Computed values

We ran LAK ΔSCF on r²SCAN geometries on a Ga atom (neighbours O at 1.84, 1.84, 1.86 and 1.90 Å; nearest metal Zn at 3.08 Å; 3.13 Å from the defect) at an O vacancy (charge +2; the missing O was bonded to 1 Ga and 2 Zn; nearest metals Ga at 2.0 Å, Zn at 2.1 Å, Zn at 2.7 Å, Ga at 3.1 Å and Ga at 3.1 Å) in a-InGaZnO4 cooled at a rate of 3 × 10¹² K/s (remark: not checked against measurements; a learned potential made the glass; the structure isn't a minimum in HSE06; includes a lasting rearrangement of the glass; without the cell's charged background, about 0.2 eV higher per unit of positive charge) and found that its Ga 2p core-level binding energy shift relative to the Ga average in the defect-free film is -0.44 eV. When a Ga atom (with a share of the trapped electrons; neighbours O at 1.85 and 1.92 Å; H at 1.63 Å; nearest metal Ga at 2.48 Å; 1.35 Å from the defect) at an O vacancy holding one H (charge -1; as H on metal; the missing O was bonded to 3 Ga; nearest metals Ga at 1.3 Å, Ga at 2.0 Å, Ga at 2.4 Å, Ga at 3.0 Å and Ga at 3.5 Å) in amorphous Ga-Zn oxide (Ga:Zn = 5:1) is calculated with r²SCAN ΔSCF (remark: not checked against measurements; a learned potential made the glass; metals trap two of the electrons, and in HSE06 such forms are almost never as stable as charge +1; without the cell's charged background, about 0.2 eV higher per unit of positive charge), the Ga 2p core-level binding energy shift relative to the Ga average in the defect-free film is -0.70 eV. We ran r²SCAN ΔSCF on a Ga atom (neighbours O at 1.85, 1.85 and 1.92 Å; H at 1.54 Å; nearest metal Ga at 2.97 Å; 1.54 Å from the defect) at interstitial H (charge -1; as H on metal; nearest metals Ga at 1.5 Å, Ga at 2.7 Å, Ga at 2.9 Å, Ga at 3.1 Å and Ga at 3.4 Å) in amorphous Ga2O3 (remark: not checked against measurements; a learned potential made the glass; usually not the lowest form at this charge; without the cell's charged background, about 0.2 eV higher per unit of positive charge) and found that its Ga 2p core-level binding energy shift relative to the Ga average in the defect-free film is -0.39 eV. We ran r²SCAN ΔSCF on a Ga atom (with a share of the trapped electrons; neighbours O at 1.82, 1.94 and 2.02 Å; nearest metal Zn at 2.34 Å; 2.41 Å from the defect) at interstitial H (charge -1; as a hydroxyl; nearest metals Ga at 2.4 Å, In at 2.7 Å, In at 2.7 Å, In at 2.8 Å and In at 2.8 Å) in amorphous In-Ga-Zn-O (In:Ga:Zn = 2:1:1) (remark: not checked against measurements; a learned potential made the glass; metals trap two of the electrons, and in HSE06 such forms are almost never as stable as charge +1; without the cell's charged background, about 0.2 eV higher per unit of positive charge) and found that its Ga 2p core-level binding energy shift relative to the Ga average in the defect-free film is -0.57 eV. We ran HSE06 ΔSCF on r²SCAN geometries on a Ga atom (neighbours O at 1.81, 1.83 and 1.85 Å; H at 1.64 Å; nearest metal Ga at 2.99 Å; 1.63 Å from the defect) at an O vacancy holding one H (charge +1; as H on metal; the missing O was bonded to 2 In and 1 Ga; nearest metals Ga at 1.6 Å, In at 2.1 Å, In at 2.9 Å, In at 3.1 Å and Ga at 3.2 Å) in amorphous In-Ga-Zn-O (In:Ga:Zn = 4:2:3) (remark: not checked against measurements; a learned potential made the glass; without the cell's charged background, about 0.2 eV higher per unit of positive charge) and found that its Ga 2p core-level binding energy shift relative to the Ga average in the defect-free film is 0.19 eV. When a Ga atom (with a share of the trapped electrons; neighbours O at 1.92, 1.94 and 2.04 Å; nearest metal In at 2.76 Å; 1.43 Å from the defect) at an O vacancy holding one H (charge -1; as H on metal; the missing O was bonded to 3 In and 1 Ga; nearest metals Ga at 1.4 Å, In at 2.0 Å, In at 2.5 Å, In at 3.6 Å and Ga at 3.9 Å) in amorphous In-Ga-Zn-O (In:Ga:Zn = 3:1:1) is calculated with r²SCAN ΔSCF (remark: not checked against measurements; a learned potential made the glass; metals trap two of the electrons, and in HSE06 such forms are almost never as stable as charge +1; without the cell's charged background, about 0.2 eV higher per unit of positive charge), the Ga 2p core-level binding energy shift relative to the Ga average in the defect-free film is -0.05 eV. We ran LAK ΔSCF on r²SCAN geometries on a Ga atom (with a share of the trapped electrons; neighbours O at 1.89, 1.93 and 1.98 Å; nearest metal Ga at 2.59 Å; 1.46 Å from the defect) at an O vacancy (charge 0; the missing O was bonded to 1 In and 2 Ga; nearest metals Ga at 1.5 Å, Ga at 1.5 Å, In at 2.3 Å, Ga at 2.7 Å and Ga at 3.5 Å) in amorphous In-Ga-Zn oxide (In:Ga:Zn = 2:3:1) (remark: not checked against measurements; a learned potential made the glass) and found that its Ga 2p core-level binding energy shift relative to the Ga average in the defect-free film is -0.08 eV. We ran r²SCAN ΔSCF on a Ga atom (neighbours O at 1.85, 1.89 and 1.94 Å; H at 1.54 Å; nearest metal Ga at 2.99 Å; 1.54 Å from the defect) at an O vacancy holding one H (charge +1; as H on metal; the missing O was bonded to 1 In and 2 Ga; nearest metals Ga at 2.1 Å, Ga at 2.4 Å, In at 2.7 Å, Zn at 3.2 Å and Zn at 3.2 Å) in amorphous In-Ga-Zn-O (In:Ga:Zn = 2:1:2) (remark: not checked against measurements; a learned potential made the glass; without the cell's charged background, about 0.2 eV higher per unit of positive charge) and found that its Ga 2p core-level binding energy shift relative to the Ga average in the defect-free film is 0.16 eV. When a Ga atom (neighbours O at 1.81, 1.85 and 1.85 Å; H at 1.64 Å; nearest metal Ga at 3.06 Å; 1.64 Å from the defect) at an O vacancy holding two H (charge 0; as two H on metals; the missing O was bonded to 2 Ga and 1 Zn; nearest metals Ga at 1.7 Å, Zn at 2.0 Å, Ga at 2.0 Å, Ga at 3.1 Å and In at 3.4 Å) in amorphous In-Ga-Zn-O (In:Ga:Zn = 1:3:2) is calculated with r²SCAN ΔSCF (remark: not checked against measurements; a learned potential made the glass), the Ga 2p core-level binding energy shift relative to the Ga average in the defect-free film is 0.00 eV. We ran r²SCAN ΔSCF on a Ga atom (neighbours O at 1.85, 1.96 and 1.99 Å; H at 1.55 Å; nearest metal Zn at 3.15 Å; 1.55 Å from the defect) at an O vacancy holding one H (charge +1; as H on metal; the missing O was bonded to 3 Ga; nearest metals Ga at 1.7 Å, Ga at 2.7 Å, Zn at 3.2 Å, Ga at 3.3 Å and Zn at 3.5 Å) in amorphous In-Ga-Zn-O (In:Ga:Zn = 1:2:1) (remark: not checked against measurements; a learned potential made the glass; without the cell's charged background, about 0.2 eV higher per unit of positive charge) and found that its Ga 2p core-level binding energy shift relative to the Ga average in the defect-free film is 0.19 eV. We ran PBEsol ΔSCF on r²SCAN geometries on a missing arsenic atom adjacent to a nitrogen-on-arsenic substitution (V_As–N_As) in zinc-blende gallium(III) arsenide (charge -1, atom: Ga with 1 N at 2.11 Å, 2 As at 2.54 to 2.72 Å and 1 Ga at 2.86 Å, 2.1 Å from the defect) (remark: such values missed their lab check, which had only other elements; one k-point can split like atoms by about 0.3 eV) and found that its change in gallium 2p binding energy from its perfect-crystal value is -0.32 eV. When the metal atom (of those within 4 Å) whose 1s level changes most at interstitial H (charge +1) in a-InGaO (In:Ga = 1:2) is calculated with r²SCAN ΔSCF (remark: not checked against measurements; a learned potential made the glass; without the cell's charged background, about 0.2 eV higher per unit of positive charge; some sites include a lasting rearrangement of the glass), the avg. ΔBE(Ga 2p) (7 Ga sites, vs. mean Ga BE of the defect-free film) is 0.18 eV, the Ga 2p BE shift vs. the defect-free film's Ga mean (lowest of 7 Ga sites) is -0.15 eV and the E_b(Ga 2p, highest of 7 Ga sites) − E_b(Ga 2p, defect-free film mean) is 0.43 eV.